Simulation summary

At the G0W0@ωB97X-D3(BJ)//ωB97X-D3(BJ) level, gaseous Ru(dmae)2 (name: bis(2-dimethylaminoethoxo)ruthenium) (remark: not checked against measurements; a ground state's spin is unsure) shows an electron binding energy of occupied level 25, numbered downward from the highest with degenerate levels taken together of 14.8 eV, an electron binding energy of occupied level 26, numbered downward from the highest with degenerate levels taken together of 15.8 eV, an electron binding energy of occupied level 27, numbered downward from the highest with degenerate levels taken together of 16.5 eV, an electron binding energy of occupied level 28, numbered downward from the highest with degenerate levels taken together of 19.0 eV, an electron binding energy of occupied level 29, numbered downward from the highest with degenerate levels taken together of 20.7 eV and an electron binding energy of occupied level 30, numbered downward from the highest with degenerate levels taken together of 23.1 eV. According to G0W0@ωB97X-D3(BJ)//ωB97X-D3(BJ), gaseous Ir(Me-amd)(CO)2 (name: dicarbonyl(N,N'-dimethylacetamidinato)iridium) (remark: not checked against measurements) has an electron binding energy of occupied level 25, numbered downward from the highest with degenerate levels taken together of 29.5 eV and an electron binding energy of occupied level 26, numbered downward from the highest with degenerate levels taken together of 34.1 eV.